1. monoclinic HfO2 in P21/c, chromium substituting for hafnium (Cr_Hf), charge +2, spin 1, about C1 symmetry, nucleus: Hf with 7 O at 2.03 to 2.24 Å, 3.08 Å from the atom with the most spin: HSE06 hybrid DFT (remark: hardly checked against measurements for such a metal; a lower, rearranged state exists; the isotropic part lacks core polarization) principal component of A(¹⁷⁷Hf) with the smallest absolute value 17.0 MHz, ¹⁷⁷Hf HFC principal value A_ii (second largest in magnitude) 17.5 MHz, ¹⁷⁷Hf HFC principal value A_ii (greatest in magnitude) 20.5 MHz